First-principles data

| formula | symmetry | system | theory | remark | result |
|---|---|---|---|---|---|
| indium gallium zinc oxide | P2/m | point defect Ir_Ga, with its cations ordered, in its lowest form at each charge | DD-r2SCAN | the supercell may bias an open shell's anisotropy; not checked against measurements | lowest principal value of the elastic dipole (positive if it expands the crystal) (charge +1, Fermi level at the valence band top) 4.0 eV; middle principal value of the elastic dipole (positive if it expands the crystal) (charge +1, Fermi level at the valence band top) 8.6 eV; highest principal value of the elastic dipole (positive if it expands the crystal) (charge +1, Fermi level at the valence band top) 10.0 eV |
| rocksalt magnesium monoxide | - | point defect Hg_Mg, in its lowest form at each charge | DFT (r2SCAN) | the supercell may bias an open shell's anisotropy; not checked against measurements | lowest principal value of the elastic dipole (positive if it expands the crystal) (charge +1, Fermi level at the valence band top) 9.8 eV; middle principal value of the elastic dipole (positive if it expands the crystal) (charge +1, Fermi level at the valence band top) 9.8 eV; highest principal value of the elastic dipole (positive if it expands the crystal) (charge +1, Fermi level at the valence band top) 15.6 eV |
| alpha-aluminum(III) oxide | - | point defect Pd_Al, in its lowest form at each charge | DD-r2SCAN | the supercell may bias an open shell's anisotropy; not checked against measurements | lowest principal value of the elastic dipole (positive if it expands the crystal) (charge 0) 9.5 eV; middle principal value of the elastic dipole (positive if it expands the crystal) (charge 0) 10.4 eV; highest principal value of the elastic dipole (positive if it expands the crystal) (charge 0) 17.3 eV |
| β-Ga2O3 | C2/m | Ag on Ga's site, in its lowest form at each charge | DD-r2SCAN | the supercell may bias an open shell's anisotropy; not checked against measurements | lowest principal value of the elastic dipole (positive if it expands the crystal) (charge -1, Fermi level at the valence band top) 10.0 eV; middle principal value of the elastic dipole (positive if it expands the crystal) (charge -1, Fermi level at the valence band top) 11.1 eV; highest principal value of the elastic dipole (positive if it expands the crystal) (charge -1, Fermi level at the valence band top) 17.1 eV |
| ordered Hf₀.₅Zr₀.₅O₂ | Pc | point defect Cu_Hf, an ordered alloy, in its lowest form at each charge | hybrid DFT (HSE06) | the supercell may bias an open shell's anisotropy; not checked against measurements | lowest principal value of the elastic dipole (positive if it expands the crystal) (charge -1, Fermi level at the valence band top) -5.3 eV; middle principal value of the elastic dipole (positive if it expands the crystal) (charge -1, Fermi level at the valence band top) -2.8 eV; highest principal value of the elastic dipole (positive if it expands the crystal) (charge -1, Fermi level at the valence band top) 3.1 eV |
| A-type lanthanum sesquioxide | - | point defect Fe_La, in its lowest form at each charge | hybrid DFT (HSE06) | the supercell may bias an open shell's anisotropy; not checked against measurements | lowest principal value of the elastic dipole (positive if it expands the crystal) (charge 0) -7.0 eV; middle principal value of the elastic dipole (positive if it expands the crystal) (charge 0) -6.9 eV; highest principal value of the elastic dipole (positive if it expands the crystal) (charge 0) 1.8 eV |
| 3C-SiC | F-43m | B on C's site next to a vacancy of C, in its lowest form at each charge | DD-r2SCAN | not checked against measurements | lowest principal value of the elastic dipole (positive if it expands the crystal) (charge +1, Fermi level at the valence band top) 3.5 eV; middle principal value of the elastic dipole (positive if it expands the crystal) (charge +1, Fermi level at the valence band top) 6.4 eV; highest principal value of the elastic dipole (positive if it expands the crystal) (charge +1, Fermi level at the valence band top) 8.4 eV |
| sinoite (disilicon dinitride oxide) | - | point defect C_N, in its lowest form at each charge | HSEsol | the supercell may bias an open shell's anisotropy; not checked against measurements | lowest principal value of the elastic dipole (positive if it expands the crystal) (charge 0) 1.9 eV; middle principal value of the elastic dipole (positive if it expands the crystal) (charge 0) 4.2 eV; highest principal value of the elastic dipole (positive if it expands the crystal) (charge 0) 6.1 eV |
| alpha-quartz silicon(IV) oxide | P3₂21 | point defect Auᵢ, in its lowest form at each charge | hybrid DFT (HSE06) | the supercell may bias an open shell's anisotropy; not checked against measurements | lowest principal value of the elastic dipole (positive if it expands the crystal) (charge +2, Fermi level at the valence band top) -0.3 eV; middle principal value of the elastic dipole (positive if it expands the crystal) (charge +2, Fermi level at the valence band top) 0.4 eV; highest principal value of the elastic dipole (positive if it expands the crystal) (charge +2, Fermi level at the valence band top) 5.3 eV |
| wurtzite aluminium nitride | P6₃mc | point defect Cd_Al, in its lowest form at each charge | DD-r2SCAN | not checked against measurements | lowest principal value of the elastic dipole (positive if it expands the crystal) (charge -1, Fermi level at the valence band top) 8.3 eV; middle principal value of the elastic dipole (positive if it expands the crystal) (charge -1, Fermi level at the valence band top) 17.9 eV; highest principal value of the elastic dipole (positive if it expands the crystal) (charge -1, Fermi level at the valence band top) 17.9 eV |
| diamond cubic elemental silicon | Fd3̄m | B_Si-Te_Si complex, in its lowest form at each charge | hybrid DFT (HSE06) | - | lowest principal value of the elastic dipole (positive if it expands the crystal) (charge +1, Fermi level at the valence band top) -3.1 eV; middle principal value of the elastic dipole (positive if it expands the crystal) (charge +1, Fermi level at the valence band top) -3.1 eV; highest principal value of the elastic dipole (positive if it expands the crystal) (charge +1, Fermi level at the valence band top) -1.0 eV |
| wurtzite GaN | P63mc | Ti on Ga's site, in its lowest form at each charge | HSEsol | not checked against measurements | lowest principal value of the elastic dipole (positive if it expands the crystal) (charge +1, Fermi level at the valence band top) -1.0 eV; middle principal value of the elastic dipole (positive if it expands the crystal) (charge +1, Fermi level at the valence band top) 3.9 eV; highest principal value of the elastic dipole (positive if it expands the crystal) (charge +1, Fermi level at the valence band top) 3.9 eV |
| wurtzite ZnO | P63mc | interstitial Li, in the lowest form on its migration path | DFT (r2SCAN) | a rival form or path lies close; not checked against measurements | lowest principal value of the elastic dipole (positive if it expands the crystal) (charge +1, Fermi level at the valence band top) 5.2 eV; middle principal value of the elastic dipole (positive if it expands the crystal) (charge +1, Fermi level at the valence band top) 6.3 eV; highest principal value of the elastic dipole (positive if it expands the crystal) (charge +1, Fermi level at the valence band top) 6.3 eV |
| hafnium(IV) silicate | I4₁/amd | point defect Snᵢ, in the lowest form on its migration path | hybrid DFT (HSE06) | a rival form or path lies close; not checked against measurements | lowest principal value of the elastic dipole (positive if it expands the crystal) (charge +4, Fermi level at the valence band top) 20.0 eV; middle principal value of the elastic dipole (positive if it expands the crystal) (charge +4, Fermi level at the valence band top) 29.8 eV; highest principal value of the elastic dipole (positive if it expands the crystal) (charge +4, Fermi level at the valence band top) 37.0 eV |
| cassiterite (tin(IV) oxide) | - | In_Sn-Hᵢ complex, in its lowest form at each charge | DFT (r2SCAN) | not checked against measurements | lowest principal value of the elastic dipole (positive if it expands the crystal) (charge 0) 4.6 eV; middle principal value of the elastic dipole (positive if it expands the crystal) (charge 0) 7.7 eV; highest principal value of the elastic dipole (positive if it expands the crystal) (charge 0) 10.7 eV |
| bixbyite diindium trioxide | - | point defect Ca_In, in its lowest form at each charge | DFT (r2SCAN) | not checked against measurements | lowest principal value of the elastic dipole (positive if it expands the crystal) (charge -1, Fermi level at the valence band top) 4.9 eV; middle principal value of the elastic dipole (positive if it expands the crystal) (charge -1, Fermi level at the valence band top) 5.8 eV; highest principal value of the elastic dipole (positive if it expands the crystal) (charge -1, Fermi level at the valence band top) 5.8 eV |
| baddeleyite-type hafnium(IV) oxide | - | Si_Hf-V_O complex, in its lowest form at each charge | hybrid DFT (HSE06) | not checked against measurements | lowest principal value of the elastic dipole (positive if it expands the crystal) (charge 0) -0.2 eV; middle principal value of the elastic dipole (positive if it expands the crystal) (charge 0) 2.9 eV; highest principal value of the elastic dipole (positive if it expands the crystal) (charge 0) 5.8 eV |
| monoclinic ZrO2 | P21/c | C on O's site next to a vacancy of O, in its lowest form at each charge | DD-r2SCAN | not checked against measurements | lowest principal value of the elastic dipole (positive if it expands the crystal) (charge -2, Fermi level at the valence band top) 3.4 eV; middle principal value of the elastic dipole (positive if it expands the crystal) (charge -2, Fermi level at the valence band top) 6.2 eV; highest principal value of the elastic dipole (positive if it expands the crystal) (charge -2, Fermi level at the valence band top) 16.3 eV |
| rhombohedral perovskite lanthanum aluminium oxide | - | point defect Hᵢ, in its lowest form at each charge | DFT (r2SCAN) | rough, as the host's stress is far from linear; not checked against measurements | lowest principal value of the elastic dipole (positive if it expands the crystal) (charge +1, Fermi level at the valence band top) 1.1 eV; middle principal value of the elastic dipole (positive if it expands the crystal) (charge +1, Fermi level at the valence band top) 3.3 eV; highest principal value of the elastic dipole (positive if it expands the crystal) (charge +1, Fermi level at the valence band top) 11.2 eV |
| cubic gallium monoarsenide | - | point defect Pᵢ, in the lowest form on its migration path | DFT (r2SCAN) | a rival form or path lies close; this method missed its lab check | lowest principal value of the elastic dipole (positive if it expands the crystal) (charge +1, Fermi level at the valence band top) 6.8 eV; middle principal value of the elastic dipole (positive if it expands the crystal) (charge +1, Fermi level at the valence band top) 9.6 eV; highest principal value of the elastic dipole (positive if it expands the crystal) (charge +1, Fermi level at the valence band top) 19.8 eV |
| β-trisilicon tetranitride | P6₃/m | C_Si-P_Si complex, in its lowest form at each charge | DFT (r2SCAN) | not checked against measurements | lowest principal value of the elastic dipole (positive if it expands the crystal) (charge +1, Fermi level at the valence band top) -24.6 eV; middle principal value of the elastic dipole (positive if it expands the crystal) (charge +1, Fermi level at the valence band top) -14.0 eV; highest principal value of the elastic dipole (positive if it expands the crystal) (charge +1, Fermi level at the valence band top) 0.4 eV |
| diamond-cubic Ge | Fd-3m | interstitial Zr, in the lowest form on its migration path | DFT (r2SCAN) | this method missed its lab check | lowest principal value of the elastic dipole (positive if it expands the crystal) (charge +2, Fermi level at the valence band top) 10.6 eV; middle principal value of the elastic dipole (positive if it expands the crystal) (charge +2, Fermi level at the valence band top) 10.6 eV; highest principal value of the elastic dipole (positive if it expands the crystal) (charge +2, Fermi level at the valence band top) 13.6 eV |
| carbon | Fd3̄m | point defect Ag_C, in its lowest form at each charge | hybrid DFT (HSE06) | the spin is unsure | lowest principal value of the elastic dipole (positive if it expands the crystal) (charge +1, Fermi level at the valence band top) 29.2 eV; middle principal value of the elastic dipole (positive if it expands the crystal) (charge +1, Fermi level at the valence band top) 43.6 eV; highest principal value of the elastic dipole (positive if it expands the crystal) (charge +1, Fermi level at the valence band top) 43.6 eV |
| cubic indium monophosphide | F4̄3m | point defect Pᵢ, in its lowest form at each charge | DD-r2SCAN | - | lowest principal value of the elastic dipole (positive if it expands the crystal) (charge 0) 5.8 eV; middle principal value of the elastic dipole (positive if it expands the crystal) (charge 0) 8.8 eV; highest principal value of the elastic dipole (positive if it expands the crystal) (charge 0) 16.6 eV |